Simulation summary

- Ag4Al7 in C2/m, No. 12, (100) surface plane, thickness t = 9.1 Å: DFT-LDA calculated band gap 0.00 eV
- Ga2Al2PSb3 in Cm, (010) surface, 8.4 Å film: DFT (PBEsol) CBM depth below vacuum 4.19 eV
- RbUO3 in Pm-3m, Cs substituting for Rb, 1 in 8: HSE06 hybrid DFT substitutional energy 0.45 eV
- ScHfIrCu in F-43m, (110) surface, 6.8 Å film: r2SCAN meta-GGA specific surface energy 1.61 J/m^2
- half-Heusler BiNiZr: r2SCAN meta-GGA unit-cell edge length a 6.240 Å, density 9.809 g/cc, mean nearest-neighbour distance 2.702 Å, shortest interatomic distance 2.702 Å
- Mg3Y3Pt2Al in P-62m: PET-OMAD-S (machine-learned potential) E_f -0.68 eV per atom
- Cr2MoN4V in P-6m2, No. 187, (11-20) surface plane, thickness t = 6.9 Å: r2SCAN meta-GGA (remark: doubtful) workfunction 4.30 eV
- Cs2PdTe2 in Immm, No. 71, (010) surface plane, thickness t = 12.3 Å: DFT-LDA VBM depth below vacuum 3.70 eV